{"formula": "Rb4PCl", "sg": "P-6m2", "case": "lattice fixed to that of Cs4PCl", "xc": "PBEsol", "mean nearest-neighbour distance [Å]": 3.433, "mean first-shell distance ⟨R⟩ for the Rb site [Å]": 3.823}
{"formula": "Al4TeSeS2", "sg": "P3m1", "case": "on the lattice of Ga4TeSeS2", "xc": "PBE+D3(BJ)", "mean nearest-neighbour distance [Å]": 2.450, "average Al-site bond length (4 nearest neighbors) [Å]": 2.481}
{"formula": "MnBi2Se4", "case": "two-dimensional crystal", "xc": "PBEsol", "mean nearest-neighbour distance [Å]": 2.766, "separation of the outermost nuclei along the surface normal [Å]": 10.02, "unit cell dimension a [Å]": 4.019, "average Se-site bond length (3 nearest neighbors) [Å]": 2.758}
{"formula": "wurtzite-derived ZnSiN2", "case": "+2.25% shear, axes [010] and [001]", "xc": "PBE", "mean nearest-neighbour distance [Å]": 1.828, "smallest first-neighbour distance of nitrogen [Å]": 1.743, "longest center-to-vertex distance in the N coordination polyhedron [Å]": 1.768}
{"formula": "Ga4N3As", "sg": "Pmm2", "case": "+1.5% shear, axes [010] and [100]", "xc": "PBE", "mean nearest-neighbour distance [Å]": 2.052, "smallest first-neighbour distance of nitrogen [Å]": 1.977, "longest center-to-vertex distance in the N coordination polyhedron [Å]": 2.055}
{"formula": "ordered InAs0.5Sb0.5", "sg": "R-3m", "case": "+2% (10-10) biaxial strain, out-of-plane dimension fixed", "xc": "PBE", "mean nearest-neighbour distance [Å]": 2.945, "smallest first-neighbour distance of indium [Å]": 2.883, "longest center-to-vertex distance in the In coordination polyhedron [Å]": 3.159}
{"formula": "NiPd", "sg": "R-3m", "case": "on the lattice of NiCu", "xc": "PBEsol", "mean nearest-neighbour distance [Å]": 2.473, "average Pd-site bond length (12 nearest neighbors) [Å]": 2.479}
{"formula": "Li2TaNbO6", "sg": "R3", "case": "+2% biaxial strain in the (0001) plane, other dimensions held", "xc": "PBEsol", "mean nearest-neighbour distance [Å]": 1.951, "smallest first-neighbour distance of lithium [Å]": 2.113, "longest center-to-vertex distance in the Li coordination polyhedron [Å]": 2.303}
{"formula": "Nb6PtPd", "sg": "P4/mmm", "case": "+1% (110) biaxial strain, out-of-plane dimension fixed", "xc": "PBE", "mean nearest-neighbour distance [Å]": 2.844, "smallest first-neighbour distance of niobium [Å]": 2.843, "longest center-to-vertex distance in the Nb coordination polyhedron [Å]": 3.465}
{"formula": "MgCdZn4O6", "sg": "Cm", "case": "+3.6% shear, axes [001] and [010]", "xc": "PBEsol", "mean nearest-neighbour distance [Å]": 1.981, "smallest first-neighbour distance of zinc [Å]": 1.937, "longest center-to-vertex distance in the Zn coordination polyhedron [Å]": 1.997}
{"formula": "VCuI2F", "sg": "P2/m", "case": "on the lattice of VCuBr2F", "xc": "PBEsol", "mean nearest-neighbour distance [Å]": 2.352, "average I-site bond length (4 nearest neighbors) [Å]": 2.632}
{"formula": "Al3S4", "sg": "Fd-3m", "case": "+2.25% shear, axes [001] and [110]", "xc": "PBEsol", "mean nearest-neighbour distance [Å]": 2.329, "smallest first-neighbour distance of aluminum [Å]": 2.289, "longest center-to-vertex distance in the Al coordination polyhedron [Å]": 2.434}
{"formula": "VSe2", "case": "sheet, on the lattice of NbSe2", "xc": "PBE", "mean nearest-neighbour distance [Å]": 2.544, "separation of the outermost nuclei along the surface normal [Å]": 3.132, "average V-site bond length (6 nearest neighbors) [Å]": 2.544}
{"formula": "Na4CaCS", "sg": "P-6m2", "case": "+4.5% shear strain between [11-20] and [0001]", "xc": "PBEsol", "mean nearest-neighbour distance [Å]": 2.685, "smallest first-neighbour distance of carbon [Å]": 2.594, "longest center-to-vertex distance in the C coordination polyhedron [Å]": 2.595}
{"formula": "Sc4InN5", "sg": "I4/mmm", "case": "+1.5% biaxial strain in the (001) plane, other dimensions held", "xc": "PBE", "mean nearest-neighbour distance [Å]": 2.250, "smallest first-neighbour distance of scandium [Å]": 2.217, "longest center-to-vertex distance in the Sc coordination polyhedron [Å]": 2.341}
{"formula": "Ta2V2CN3", "sg": "C2/m", "case": "lattice fixed to that of Ta2Nb2CN3", "xc": "PBEsol", "mean nearest-neighbour distance [Å]": 2.159, "average V-site bond length (6 nearest neighbors) [Å]": 2.187}